Simulation summary

Crystal; Symmetry; Theory; Result
GaRaLiF6; #149; DFT-r2SCAN; "hole effective mass in the ab plane 4.4 mₑ; m*h,∥c 3.9 mₑ"
C8H5FeNO2; #19; r2SCAN+rVV10; electron effective mass 6.70 mₑ
alpha-cesium tetraiodocadmate; -; r2SCAN+rVV10; "b-axis hole effective mass 0.32 mₑ; effective hole mass along a direction 5° from the a axis 6.2 mₑ; hole effective mass at 5° from the normal to the ab plane 12 mₑ"
Ta2V3Si; P63/mmc; DFT-r2SCAN; "elastic modulus c11 276 GPa; elastic modulus c12 160 GPa; elastic modulus c13 155 GPa; elastic modulus c33 390 GPa; elastic modulus c44 87.6 GPa"
TiSmGe; #139; DFT-r2SCAN; "number of electrons in occupied 5d states per Sm atom 2.2; normalized first moment of the occupied Sm 5d projected density of states about EF -1.74 eV; number of electrons in occupied 3d states per Ti atom 2.8; normalized first moment of the occupied Ti 3d projected density of states about EF -1.41 eV; number of electrons in occupied 4s states per Ge atom 1.4; normalized first moment of the occupied Ge 4s projected density of states about EF -8.45 eV"
MnMoB2; #38; DFT-r2SCAN; "L* value 80; a* 0.00; b* 4; CIELAB chroma 4"
SnCu3; #63; DFT-r2SCAN; "absorptive part of the interband relative permittivity at 0.5 eV 70; absorptive part of the interband relative permittivity at 0.75 eV 30; absorptive part of the interband relative permittivity at 1 eV 14; absorptive part of the interband relative permittivity at 1.25 eV 8.7; absorptive part of the interband relative permittivity at 1.5 eV 8.8; absorptive part of the interband relative permittivity at 2 eV 17"
V4GeC2P; #187; DFT-r2SCAN; "plasma frequency 4.07 eV; Fermi velocity vF (rms) 3.18 ×10⁵ m/s; ρ0λ product 10.9 ×10⁻¹⁶ Ω m²; minimum unscreened plasma frequency 3.88 eV; maximum plasma frequency 4.16 eV; resistivity–mean free path product along the best axis 10.3 ×10⁻¹⁶ Ω m²"
Na2MnCrTe4; P2/m; r2SCAN+rVV10; "Mn 3d contribution to N(EF) in states per eV per Mn atom 0.31; Cr 3d contribution to N(EF) in states per eV per Cr atom 0.11; Te 5s contribution to N(EF) in states per eV per Te atom 0.009; Te 5p contribution to N(EF) in states per eV per Te atom 0.41"
GaPd2Mg8; #8; DFT-r2SCAN; "reflectance at 450 nm 73 %; reflectance at 550 nm 76 %; reflectance at 633 nm 75 %; reflectance at 650 nm 74 %"
Sc3IrAl3Ge2; P-62m; DFT-r2SCAN; atomic volume 17.4 Å³ per atom
Ag4SF4; #12; DFT-r2SCAN; "absorptive part of the interband relative permittivity at 0.5 eV 19; absorptive part of the interband relative permittivity at 0.75 eV 5.8; absorptive part of the interband relative permittivity at 1 eV 10; absorptive part of the interband relative permittivity at 1.25 eV 7.1; absorptive part of the interband relative permittivity at 1.5 eV 6.6; absorptive part of the interband relative permittivity at 2 eV 2.1"
Ti2CaO4; #59; r2SCAN+U; enthalpy of formation -3.23 eV/atom
C14H16N2S; #2; r2SCAN+rVV10; enthalpy of formation -0.03 eV/atom
NaNpSnBr6; P-31c; r2SCAN+U; "Bader volume averaged over Na sites 9.7 Å3; Bader volume averaged over Np sites 22.3 Å3; Bader volume averaged over Sn sites 24.3 Å3; Bader volume averaged over Br sites 41.4 Å3"
CuMnSb2; #164; DFT-r2SCAN; "absorptive part of the interband relative permittivity at 0.5 eV 57; absorptive part of the interband relative permittivity at 0.75 eV 60; absorptive part of the interband relative permittivity at 1 eV 44; absorptive part of the interband relative permittivity at 1.25 eV 35; absorptive part of the interband relative permittivity at 1.5 eV 33; absorptive part of the interband relative permittivity at 2 eV 25"